| Compound | Symmetry | Case | Functional | Result |
|---|---|---|---|---|
| NbS2Cl2 | No. 15 | temperature: 300 | Boltzmann equation in r²SCAN+rVV10 | mean lattice thermal conductivity at 300 K by the Boltzmann equation in r2SCAN 6.33 W/(m K); lattice thermal conductivity in its worst direction at 300 K by the Boltzmann equation in r2SCAN 1.01 W/(m K); ratio of the lattice thermal conductivity in r2SCAN with dispersion forces at 300 K in the best direction to that in the worst 10.2; mean width of the phonons, as a share of their frequency, in r2SCAN with dispersion forces at 300 K 0.9 %; share of the lattice thermal conductivity that is tunnelling between modes at 300 K by the Boltzmann equation in r2SCAN 3 % |
| Ni2Si3P7 | No. 6 | - | a learned potential, which relaxed it where DFT didn't | volume, as a learned potential alone relaxes it 16.85 Å³ per atom; formation energy, as a learned potential alone relaxes it -0.217 eV per atom; energy above rivals, as a learned potential alone relaxes it 91 meV per atom |
| Co3LaO6 | No. 12 | - | r²SCAN+U | bulk modulus 163 GPa |
| AuKCs | No. 12 | - | DFT-r2SCAN | formation energy -0.2 eV/atom |
| AcLiSb2Te | No. 129 | - | r²SCAN+rVV10 | volume 29 Å³/atom |
| InScRb2O4 | No. 51 | - | PBEsol, with HSE06's band energies | momentum relaxation time of electrons 21 fs; electron mobility from full matrix elements, along the best axis 120 cm²/(V s); electrons' density-of-states mass on HSE06's bands 0.35 mₑ; size of the Seebeck coefficient with 10¹⁸ electrons per cm³, by that model 310 μV/K; weighted electron mobility, the mobility times the density-of-states mass to the power 3/2 22 cm²/(V s) |
| Cd2ScSbO6 | R-3 | - | DFT-HSE06 | volume 12 Å³/atom |
| AlAg2Sc | No. 225 | - | isotropic Eliashberg theory in PBEsol | superconducting temperature by isotropic Eliashberg theory 0.0 K |
| Zn2NH2F3 | No. 62 | - | DFT-r2SCAN | electronic permittivity 2.40 |
| PbInNa2 | No. 47 | - | r²SCAN+rVV10 | density 5.78 g/cm³; energy above competing phases 66 meV/atom; cohesive energy 2.18 eV/atom; states at Fermi level 0.40 per eV per atom |
| AgLiC2 | No. 187 | - | DFT-HSE06 | calculated least direct gap 3.23 eV |
| AcCaLiN2 | No. 156 | - | r²SCAN, of the electrons alone, at long wavelengths | birefringence 0.123; refractive index 2.499 |
| LaPS4 | No. 58 | - | r²SCAN+rVV10 | volume 24 Å³/atom |
| PSeBr | P21/c | - | DFT-HSE06 | calculated least direct gap 2.80 eV |
| Hg3Al2S4 | C2/m | - | r²SCAN+D4 | volume 24 Å³/atom |
| BiPdSr | No. 62 | - | DFT-r2SCAN | volume 26 Å³/atom |